Simulation summary

Within rev-vdW-DF2, a two-dimensional crystal of orthorhombic ClCrO in Pmmn (layer number N = 1) is found to have a mean electron mass of 0.97 m_e.

A sheet of Sb2Se3 in Pnma (2 layers) was studied in LDA, where its mean electron mass equals 0.19 m_e.

Within r2SCAN, a two-dimensional crystal of trigonal SSeZr in P3m1 (5-layer stack) is found to have a mean electron mass of 0.49 m_e.

tetragonal BaCu2O2 in I41/amd was studied in TPSS, where its mean electron mass equals 0.35 m_e.

Within PBE, monoclinic Li2O4Se in P21/c is found to have a mean electron mass of 0.73 m_e.

Within PBEsol, monoclinic LaNbO8ScTa in Cm is found to have a mean electron mass of 1.69 m_e.

Within PBE+D3, monoclinic AlAs3Ga2 in Pm is found to have a mean electron mass of 0.06 m_e.

trigonal AgBr2Cu in P3m1 was studied in PBE, where its mean electron mass equals 0.14 m_e.

A sheet of InGaS2 in P-3m1 (2 layers) was studied in PBEsol+D3, where its mean electron mass equals 0.21 m_e.

monoclinic ordered In0.4Ga0.4Al0.2As0.6P0.4 in Cm was studied in PBEsol, where its mean electron mass equals 0.05 m_e.

SrPbZr2O6 in P4mm was studied in PBE, where its mean electron mass equals 0.66 m_e.

Within PBE, triclinic ordered Ge2Sn0.5Si0.5N4 in P1 is found to have a mean electron mass of 0.20 m_e.

Within PBE+D3, Ga4AlPAs4 in I-4m2 is found to have a mean electron mass of 0.05 m_e.

Within PBE+D3, trigonal AgCl2Cu in P3m1 is found to have a mean electron mass of 0.20 m_e.

Within LDA, a two-dimensional crystal of 2H β-GaSe (3-layer stack) is found to have a mean electron mass of 0.12 m_e.

Within PBE, tetragonal ordered BaZr0.5Ti0.5O3 in P4mm is found to have a mean electron mass of 0.67 m_e.

Within SCAN, orthorhombic O5SnW in Pmc21 is found to have a mean electron mass of 0.44 m_e.

Within rVV10, a two-dimensional crystal of orthorhombic Cu2O4S in Fddd (2-layer stack) is found to have a mean electron mass of 0.76 m_e.

Within PBEsol, monoclinic ordered Sn0.25Ge0.5Si0.25O2 in Pm is found to have a mean electron mass of 0.25 m_e.

Within r2SCAN+rVV10, a sheet of PbBr2 in Pnma (1 layer) is found to have a mean electron mass of 0.33 m_e.

Within LDA, In2AlGaP3As in Amm2 is found to have a mean electron mass of 0.09 m_e.

Within PBE, triclinic AsBCsO8PZn in P1 is found to have a mean electron mass of 0.65 m_e.

Within PBE, a two-dimensional crystal of monoclinic PtS2Se2Sn in Pm (layer number N = 1) is found to have a mean electron mass of 0.50 m_e.

Within PBEsol, trigonal Cd2Mg3S3Se3Zn in P31m is found to have a mean electron mass of 0.15 m_e.